Computed values

[DFT (r2SCAN)] Zr15GeO32 [P1, no. 1]: rigidity modulus = 85 GPa, Young's modulus (Y) = 222 GPa
[DFT (r2SCAN)] CuPt-ordered Ga2AsP: rigidity modulus = 52 GPa, Young's modulus (Y) = 129 GPa
[r²SCAN+rVV10] Zn5TeS4 [I-4m2, no. 119]: rigidity modulus = 32 GPa, Young's modulus (Y) = 85 GPa
[r²SCAN+rVV10] Rh3Te8 [R-3, no. 148]: rigidity modulus = 50 GPa, Young's modulus (Y) = 121 GPa
[r²SCAN+U] CaFe2O(AsO4)2 [Pnma, no. 62]: rigidity modulus = 40 GPa, Young's modulus (Y) = 102 GPa
[DFT (r2SCAN)] YMn4Si2 [Cmmm, no. 65]: rigidity modulus = 80 GPa, Young's modulus (Y) = 188 GPa
[DFT (r2SCAN)] Cd4BeTe5 [R3m]: rigidity modulus = 15 GPa, Young's modulus (Y) = 40 GPa
[r²SCAN+rVV10] BiSc2O2 [I4/mmm]: rigidity modulus = 38 GPa, Young's modulus (Y) = 100 GPa